First-principles data

isotropic Eliashberg theory in r²SCAN run on Ho4NiGa12 in Im-3m finished: isotropic Eliashberg T_c = 0.0 K
r²SCAN run on Fe3Co2NiSi2 in Amm2 finished: shear elastic modulus = 47 GPa, Young's modulus (Y) = 131 GPa
r²SCAN+rVV10 run on PbS3 (101) surface in P2_1/m finished: specific surface energy = 0.26 J/m^2
r²SCAN run on RaAu (102) surface in Pnma finished: specific surface energy = 0.40 J/m^2
HSE06 run on wurtzite-derived cadmium tin nitride finished: calculated energy gap = 0.85 eV
HSE06, without spin-orbit coupling run on ZnBeO2 in I-42d, wavelength: 193, thickness: 1200, diameter: 40, bias: 3, gap: HSE06, bands: semilocal finished: calculated bandgap of the photodiode absorber = 4.62 eV
r²SCAN run on Cu4NbPSe3 in R3m finished: K_0 = 73 GPa
r²SCAN run on Hf6BC5 in C2/m finished: enthalpy of formation = -0.97 eV/atom
r²SCAN run on NaGa3N3H (10-17) surface in R3m finished: specific surface energy = 1.46 J/m^2
GGA-PBEsol run on NiTeSe in Pnma finished: shear elastic modulus = 44 GPa, Young's modulus (Y) = 113 GPa
G0W0 with the Bethe-Salpeter equation (from r²SCAN) run on Ag2ZnPtO4 in P-31m finished: lowest G₀W₀-BSE excitation energy at Q = 0 = 1.36 eV, calculated excitonic binding energy entering the optical bandgap = 0.12 eV
Boltzmann equation in r²SCAN run on MnAlSi in I4mm finished: fraction of the phonon thermal conductivity carried by interband tunneling at 300 K (r2SCAN BTE) = 0.35 %, κ_L,max/κ_L,min at 300 K (r2SCAN, BTE) = 1.16, lattice thermal conductivity along the least conductive direction at 300 K (BTE, r2SCAN) = 32.18 W m-1 K-1, average frequency-normalised phonon linewidth at 300 K (Boltzmann transport, r2SCAN) = 0.50 %, average lattice thermal conductivity at 300 K (r2SCAN) = 35.64 W m-1 K-1